Computed values

Q: What does r²SCAN+rVV10 give for monoclinic KSbI₄ (C2/m)?
A: The bulk/shear modulus ratio is 1.84, the longitudinal acoustic velocity is 2.22 km/s, the transverse elastic wave velocity v_t is 1.25 km/s, the average elastic wave velocity v_m is 1.39 km/s, the Debye temperature is 118 K and the minimum lattice thermal conductivity is 0.22 W/mK.

Task: estimate the r2SCAN meta-GGA result for monoclinic CuCaBaF₇ (P2₁/c).
Answer: bulk/shear modulus ratio 2.42, longitudinal acoustic velocity 4.55 km/s, transverse elastic wave velocity v_t 2.35 km/s, average elastic wave velocity v_m 2.63 km/s, Debye temperature 325 K and minimum lattice thermal conductivity 0.89 W/mK